[HSE06 on r2SCAN geometries] amorphous InGaZnO4 (cooled at 270 K/ps), In atom (bonded to 5 O; 2.72 Å from the defect) at interstitial H (charge -1; as H on metal; nearest metals Zn at 1.6 Å, Zn at 1.8 Å, In at 2.7 Å, Zn at 3.2 Å and Zn at 3.6 Å) (remark: such values missed their lab check, which had only other elements; a learned potential made the glass; the structure isn't a minimum in HSE06; usually not the lowest form at this charge): quadrupole coupling C_Q of ¹¹⁵In = 195 MHz
[HSE06-D3//r2SCAN+rVV10] InMe3 adsorbed on dried amorphous SiO2, with strained, exposed Si and 1.4 free OH per nm², coverage 0.69 per nm², reacted: split into InC2H6 (on O) and CH3 (on Si), 1 In-C bond opened (remark: the same calculation in r2SCAN+rVV10 missed its lab check; one small patch, and a learned potential made the glass; the surface is metastable, as it has a lower form; other products may be lower): reactive adsorption energy from the gas (negative if exothermic) = -3.26 eV
[r2SCAN+rVV10] fluorine-passivated Si(100)-2×1 surface with one fluorine atom on each dimer atom, etch step (*Si)2(*SiF)CF + F2(g) → (*Si)2CF2 + *SiF2 (F2 breaking the C-Si dimer bond; C in place of the reacting Si atom), 1.18 nm² slab model (remark: its k-points omit Γ, so the gap may be too wide): highest occupied level of the slab (before the step, relative to vacuum) = -6.77 eV, lowest unoccupied level of the slab (before the step, relative to vacuum) = -5.40 eV, highest occupied level of the slab (after the step, with any gaseous product gone, relative to vacuum) = -6.80 eV, lowest unoccupied level of the slab (after the step, with any gaseous product gone, relative to vacuum) = -5.36 eV
[DD-PBE0 on HSE06 geometries] corundum (aluminum oxide), Fe_Al, charge -1, spin 2, about C1 symmetry, nucleus: Al with 6 O at 1.86 to 1.98 Å, 3.43 Å from the atom with the most spin: quadrupole coupling eQVzz/h of ²⁷Al = -4.34 MHz, net spin on the atom (in its Voronoi cell) = 0.003 electrons
[transition-state theory on HSE06-D3(BJ)//r2SCAN+rVV10] a-Si3N4 with 4.3 NH2/nm² and 4.3 NH/nm², reaction N-[C6H12BO2]* + MoO2Cl2 → N-MoOCl2(O[C6H12BO2])* at a full inhibitor layer of pinacolborane (bound by HBpin + H* → BC6H12O2* + H2; 1.7 per nm²), less one molecule per cell,, 1.16 nm² supercell, gas pressure 10 Pa (remark: not checked against measurements; its edge-sharing tetrahedra may be unusually reactive; one patch of a glass that a learned potential made; the slab has a lower form; with estimated vibrations): log10 of the rate constant of the reaction from the adsorbed state in s⁻¹ (400 °C) = -5.6
[HSE06 on r2SCAN geometries] amorphous 3:1:1 indium-gallium-zinc oxide, Ga atom (bonded to 4 O; 3.08 Å from the defect) at interstitial H (charge +1; as a hydroxyl; nearest metals In at 2.4 Å, In at 2.5 Å, In at 2.6 Å, Ga at 3.1 Å and In at 3.1 Å) (remark: such values missed their lab check; a learned potential made the glass): quadrupole coupling C_Q of ⁷¹Ga = -19.4 MHz
[DFT (PBEsol)] Ru self-diffusion along the Σ7 (21-30)[0001] symmetric tilt grain boundary in hcp Ru (remark: the same calculation in r2SCAN missed its lab check): activation energy including any defect formation (along [0001]) = 2.29 eV, activation energy including any defect formation (along [4-510]) = 3.41 eV
[PBE0-D3(BJ) on r2SCAN+rVV10 geometries] amorphous HfSiO4, reaction Si-O + H2O → Si-OH + H-O of one molecule with one Si-O bond, at one 1.62 Å bond picked as typical, with the attacked Si bonded to 4 O, and the leaving O to 2 Si at an angle of 140° to the bond (remark: barely checked against measurements; a learned potential made the glass; probably about 0.2 eV too low, to judge by coupled cluster on molecules; the search is unsure in glasses with a metal; the highest of 2 saddles): transition-state energy (relative to the free gas and the empty glass) = 1.54 eV